DFT results

C<sub>8</sub>H<sub>8</sub>N<sub>2</sub>O<sub>2</sub> in #15, pressure: 4.5 GPa | GW (G0W0 from PBE) | computed band gap: 3.59 eV
GePtS2Te2 in P-3m1 | DFT-LDA | computed band gap: 0.00 eV
dry ice (CO<sub>2</sub>) | HSE06+D3 | computed band gap: 8.56 eV
Ti-Mo-Al compound Ti<sub>5</sub>Mo<sub>4</sub>Al in #123 | optB86b-vdW | computed band gap: 0.00 eV
Cs<sub>2</sub>Na<sub>2</sub>HfSe<sub>4</sub> (cesium sodium hafnium selenide) in #21 | HSE | computed band gap: 3.42 eV
SeO<sub>2</sub> in #1 | PBEsol+D3(BJ) | computed band gap: 3.25 eV
C<sub>10</sub>H<sub>6</sub>Te<sub>2</sub> in #2 | rVV10 (remark: doubtful: the cell isn't fully relaxed) | computed band gap: 1.78 eV
NdCuSi (neodymium copper silicide) in #129 | BEEF-vdW (remark: doubtful: the cell isn't fully relaxed) | computed band gap: 0.00 eV
U<sub>2</sub>PtC<sub>2</sub> (uranium platinum carbide) in #139 | HISS | computed band gap: 0.00 eV [measured: band gap = 0 eV (tetragonal, a metal, no gap)]
LuScNb<sub>2</sub>Si<sub>2</sub> (lutetium scandium niobium silicide) in #46 | HSEsol | computed band gap: 0.00 eV
Ta-Ti-W compound TaTiW<sub>2</sub> in #131 | TPSS | computed band gap: 0.00 eV
C<sub>4</sub>Br<sub>6</sub> in #12 | r2SCAN+D3(BJ) | computed band gap: 3.43 eV